DFT results

Compound; Space group; Functional; Result
tetragonal Sr₂MgZn₄Si₃; P4̄m2; r²SCAN; "interband ε2 (3 eV) 19; interband ε2 (5 eV) 6.2"
tetragonal RhIrGaAl; P4mm; r²SCAN; "interband ε2 (3 eV) 13; interband ε2 (5 eV) 6.1"
orthorhombic ScAu; Pnma; r²SCAN; "interband ε2 (3 eV) 11; interband ε2 (5 eV) 7.1"
tetragonal AgCu₂SiS₄; I4̄2m; r²SCAN; "interband ε2 (0.5 eV) 19; interband ε2 (0.75 eV) 9.5; interband ε2 (1 eV) 4.7; interband ε2 (1.25 eV) 2.0; interband ε2 (1.5 eV) 1.4; interband ε2 (2 eV) 0.54"
orthorhombic Mg₈In₃Bi₂; Cmmm; r²SCAN; "interband ε2 (0.5 eV) 27; interband ε2 (0.75 eV) 21; interband ε2 (1 eV) 26; interband ε2 (1.25 eV) 28; interband ε2 (1.5 eV) 35; interband ε2 (2 eV) 29"
cubic Ni₂ZnSn; Fm3̄m; r²SCAN; "interband ε2 (0.5 eV) 1.2; interband ε2 (0.75 eV) 0.63; interband ε2 (1 eV) 1.6; interband ε2 (1.25 eV) 3.7; interband ε2 (1.5 eV) 5.7; interband ε2 (2 eV) 8.6"
tetragonal WPd₅Ag₂; I4/mmm; r²SCAN; "interband ε2 (3 eV) 19; interband ε2 (5 eV) 5.6"
orthorhombic NbIr; Pmma; r²SCAN; "interband ε2 (0.5 eV) 139; interband ε2 (0.75 eV) 69; interband ε2 (1 eV) 38; interband ε2 (1.25 eV) 27; interband ε2 (1.5 eV) 24; interband ε2 (2 eV) 25"
hexagonal CaZnGa; P6₃/mmc; r²SCAN; "interband ε2 (3 eV) 6.9; interband ε2 (5 eV) 5.0"
orthorhombic La₂Pd₃Zn₅; Ibam; r²SCAN; "interband ε2 (3 eV) 7.9; interband ε2 (5 eV) 5.6"
tetragonal SrIrAl₄Si₂; P4/mmm; r²SCAN; "interband ε2 (0.5 eV) 39; interband ε2 (0.75 eV) 27; interband ε2 (1 eV) 20; interband ε2 (1.25 eV) 23; interband ε2 (1.5 eV) 20; interband ε2 (2 eV) 18"
tetragonal ZrCu₄Si₂; P4₂/mnm; r²SCAN; "interband ε2 (3 eV) 14; interband ε2 (5 eV) 9.5"